Computed values

ZrCoZn5 (space group P4/mmm) was studied in MACE-MPA-0 (machine-learned potential), where its wavenumber of the lowest-lying optical phonon at the Brillouin zone centre (negative if imaginary) equals 74.90 1/cm.

Within SCAN, In3Ga3P2As4 (space group P3m1) is found to have a cell volume per atom of 24.6 Å³ per atom.

Within OFR2, CaScAl6 (space group P4/mmm) is found to have a calculated band gap of 0.00 eV.

Within PBEsol, Ag4SiGeS6 (space group P1) (uniaxial strain ε = +2% along [100]) is found to have an electron effective mass m* of 0.14 m_0.